Computed values

OFR2 run on InGaAs2 (space group P3m1), +2.4% biaxial strain in the (10-10) plane finished: V/N = 26.0 A^3/atom